Calculated properties

Q: What does r2SCAN give for Ru replacing Ti at the Ta-terminated WC-type TaN(0001)/C54 TiSi2(001) coincidence interface (one solute atom in 1.38 nm², cells matched 7:19 at the surfaces, in-plane twist 4.2°, TaN strains -1.2% and -1.8%, abc setting ordered shortest to longest) (remark: not checked against measurements; an idealized interface, with no sites tried inside the TaN; the host has moments that may be an artifact; the conductor would break within itself first)?
A: The ΔE_seg (substitutional site in bulk TiSi2 → TaN fracture surface, < 0 if bound) is 0.52 eV.

Q: What does r2SCAN give for Sb-for-Si substitutional defect at the coincidence heterointerface between C54 TiSi2(001) and Ti-terminated TiN(111) (one solute atom in 1.38 nm², cells matched 7:19 at the surfaces, in-plane twist 4.2°, TiN strains -3.1% and -3.6%, abc setting ordered shortest to longest) (remark: not checked against measurements; an idealized interface, with no sites tried inside the TiN; may not be fully relaxed; the host has moments that may be an artifact; the interface was relaxed in a higher electronic state; the conductor would break within itself first)?
A: The surface segregation energy of a substitutional solute from bulk TiSi2 onto the TiSi2 fracture surface (< 0 when bound) is -1.64 eV.